First-principles data

lead tetrafluoride, 2D slab by DFT-PBE => ionization potential 10.51 eV
Hf₃Se₅Te, 2D slab by DFT-PBE => ionization potential 5.07 eV
germanium monoxide, 2D slab by HSE06@PBE => ionization potential 6.39 eV
cadmium bromide, 2D slab by hybrid DFT (HSE06) => ionization potential 8.02 eV
Bi₂InSbSe₆, 2D slab by DFT-PBEsol (remark: doubtful) => ionization potential 5.49 eV
W2Se3Te, sheet by PBE+SOC (remark: doubtful) => ionization potential 4.91 eV
PtSSe, 2D slab by DFT (r2SCAN) (remark: doubtful) => ionization potential 6.60 eV
BiSbTe₃, 2D slab by PBE+D3 => ionization potential 5.11 eV
SnSSe, 2D slab by DFT-PBEsol (remark: doubtful) => ionization potential 6.00 eV
PbPS₃, 2D slab, +2% biaxial strain in its plane by DFT-PBEsol => ionization potential 6.24 eV
platinum diselenide, 2D slab by DFT (LDA) => ionization potential 5.90 eV
MgSnS₂, 2D slab, +4% uniaxial strain along a shortest lattice vector by DFT (LDA) (remark: doubtful) => ionization potential 6.17 eV
Mo₂SeTe₃, 2D slab by DFT-PBEsol (remark: doubtful) => ionization potential 5.14 eV
zirconium dichloride, 2D slab by DFT-PBEsol => ionization potential 4.49 eV
tin selenide, 2D slab by hybrid DFT (HSE06) => ionization potential 4.54 eV
WSeTe, sheet by LAK => ionization potential 4.88 eV
NiBrI, 2D slab by LAK (remark: doubtful) => ionization potential 5.47 eV
InGaSe₂, 2D slab, +2% biaxial strain in its plane by hybrid DFT (HSE06) (remark: doubtful) => ionization potential 6.41 eV
HfZrSe₄, 2D slab by hybrid DFT (HSE06) => ionization potential 5.89 eV
Mo₃S₄Se₂, 2D slab, -1% biaxial strain in its plane by DFT-PBE (remark: doubtful) => ionization potential 5.89 eV
Sb₃InSe₂Te₄, 2D slab by HSE06@PBE (remark: doubtful) => ionization potential 5.16 eV
Zr₂SnPtSe₈, 2D slab, +1.6% uniaxial strain along a shortest lattice vector by HSE06@PBE => ionization potential 5.87 eV
SrBiS2F, sheet by LAK => ionization potential 5.43 eV
phosphorus, 2D slab by MS2 => ionization potential 5.17 eV
Bi2Sb4Se3Te6, sheet, +1% biaxial strain in its plane by hybrid DFT (HSE06) => ionization potential 5.51 eV
indium(I) chloride, 2D slab, on the lattice of InBr by DFT-PBE => ionization potential 5.48 eV
GeAsSe, sheet, +3% biaxial strain in its plane by DFT (r2SCAN) => ionization potential 5.95 eV
PtPI, 2D slab by DFT (r2SCAN) (remark: doubtful) => ionization potential 4.65 eV
BiSb₃Te₆, 2D slab, +1% biaxial strain in its plane by DFT-PBE => ionization potential 5.16 eV
AgBiPCl, sheet by DFT (r2SCAN) (remark: doubtful) => ionization potential 4.09 eV
As₄S₃Se₃, 2D slab, -1% biaxial strain in its plane by PBE+D4 (remark: doubtful) => ionization potential 5.16 eV
WMoSe₄, 2D slab, on the lattice of WMoS4 by DFT (r2SCAN) => ionization potential 5.24 eV